Computed values

- gaseous RhCp(PH3), name: (cyclopentadienyl)(phosphine)rhodium: B2GP-PLYP-D3(BJ)//ωB97X-D3(BJ) (remark: not checked against measurements) anion VDE 1.51 eV
- zincblende Ge0.5Si0.5, substitutional Zn impurity at the Ge site: DFT-HSE06 (remark: may be too deep) acceptor ionization energy (-1/0) 0.27 eV, acceptor level (-1/0) below Ec 0.82 eV, double acceptor level (-2/-1) above Ev 0.56 eV, double acceptor level (-2/-1) below Ec 0.53 eV